First-principles data

r2SCAN meta-GGA run on SnGe8C in R3m (remark: doubtful: the k-mesh, or the interpolation on it, may be too coarse) finished: density of states within about 0.2 eV of the Fermi level = 0.076 states/eV per atom
HSE06 hybrid DFT run on MnPtFe₆ in P6̄m2 finished: density of states within about 0.2 eV of the Fermi level = 0.366 states/eV per atom, spin polarisation near the Fermi level = -46.31 %, largest spin moment on one atom = 3.912 μB
r2SCAN meta-GGA run on Pd₅Cu₂Sb in I4/mmm finished: density of states within about 0.2 eV of the Fermi level = 0.440 states/eV per atom
BEEF-vdW run on TaSnSSe₃ in P3m1 finished: density of states within about 0.2 eV of the Fermi level = 0.380 states/eV per atom
MN12-L run on SrAlB₂O₆ in R3̄, at 6 GPa finished: density of states within about 0.2 eV of the Fermi level = 0.767 states/eV per atom
MN15-L run on 1T-SiTe2 in P-3m1, +2.4% uniaxial strain along [1-100] finished: density of states within about 0.2 eV of the Fermi level = 0.339 states/eV per atom, mean Fermi velocity = 4.580 10⁵ m/s
rev-vdW-DF2 run on HfPt₂S₂Se₄ in P3m1, at 1 GPa finished: density of states within about 0.2 eV of the Fermi level = 0.108 states/eV per atom
vdW-DF2 run on RhPd₄Zn₅ in P4/mmm finished: density of states within about 0.2 eV of the Fermi level = 0.311 states/eV per atom
rMS-RPBEl run on CaCuAs in I4₁md finished: density of states within about 0.2 eV of the Fermi level = 0.276 states/eV per atom, energy relative to the P63/mmc structure = 56.29 meV/atom
MS2 run on fcc iridium in Fm3̄m, (110)-plane biaxial strain: +3%, cell clamped out of plane finished: density of states within about 0.2 eV of the Fermi level = 0.978 states/eV per atom, mean Fermi velocity = 7.374 10⁵ m/s, energy relative to the unstrained cell = 69.21 meV/atom, mean in-plane stress, positive in tension = 24.59 GPa
WC run on Fe2Co in P-3m1, -2.4% biaxial strain in the (0001) plane finished: density of states within about 0.2 eV of the Fermi level = 0.873 states/eV per atom, mean Fermi velocity = 3.482 10⁵ m/s, spin polarisation near the Fermi level = -23.07 %, largest spin moment on one atom = 2.429 μB, magnetocrystalline anisotropy (positive for an easy axis) = 0.114 meV/atom, magnetocrystalline anisotropy per volume (positive for an easy axis) = 1.722 MJ/m³
DFT (PBEsol) run on Zr₄Pt₂NiPd in Pm, under biaxial strain of -0.8% in the (001) plane finished: density of states within about 0.2 eV of the Fermi level = 0.771 states/eV per atom, energy relative to the unstrained cell = 1.162 meV/atom, mean in-plane stress, positive in tension = -1.187 GPa